According to r2SCAN, molybdenum in Im-3m, no. 229 (pure shear stress on the (112) plane in the [-1-11] direction) has a shortest Mo-Mo distance (among the unstrained crystal's neighbours, at the highest stress) of 2.62 Å and a longest Mo-Mo distance (among the unstrained crystal's neighbours, at the highest stress) of 3.42 Å.
At the r2SCAN level, the (31-43) twin grain boundary in WC-structure MoP shows a shortest Mo-Mo distance of 2.84 Å, a shortest Mo-P distance of 2.35 Å and a shortest P-P distance of 2.20 Å.